PbSi5N8 in R-3m, -0.75% biaxial strain in the (0001) plane by GFN1-xTB (tight binding) => elastic strain energy 1.612 meV atom⁻¹, average in-plane normal stress (+ tensile, − compressive) -3.587 GPa
NbMo$_2$S$_3$Se$_3$, two-dimensional crystal, under an in-plane biaxial strain of +2% by GGA-PBE => avg. NN distance r$_{NN}$ 2.474 angstrom, height difference Δz between the highest and lowest atoms 3.446 angstrom, shortest S–X distance (X in the first shell) 2.409 angstrom, distance from sulfur to the furthest atom in its first coordination sphere 2.483 angstrom
rhombohedral ScIn$_2$AlO$_6$ in R3, #146 by SevenNet-0 (machine-learned potential) => average volume per atom 11.6 A^3/atom
GdFe4Al8 in I4/mmm, -2.4% biaxial strain in the (001) plane, other dimensions held by MACE-MPA-0 (machine-learned potential) => elastic strain energy 15.74 meV atom⁻¹, average in-plane normal stress (+ tensile, − compressive) -7.617 GPa